Computed values

compound & case & method & remark & result \\
\hline
amorphous SiO2 surface with an OH density of 4.1 nm⁻² & reaction O-H* + Mo(NMe2)4 → O-Mo(NMe2)3* + HNMe2 (Mo(NMe2)4 = tetrakis(dimethylamido)molybdenum), simulation cell cross-section 1.45 nm² & HSE06-D3(BJ)//r2SCAN+rVV10 & not checked against measurements; one patch of a glass that a learned potential made; the slab has a lower form & reaction energy between isolated reactants and isolated products -1.28 eV \\
bond scission of adsorbed NH3 that gives NH2* and H* on cobalt (0001) & - & optB88-vdW//rev-vdW-DF2 & not checked against measurements & reaction energy relative to isolated adsorbed species, without coadsorbate interactions -0.04 eV \\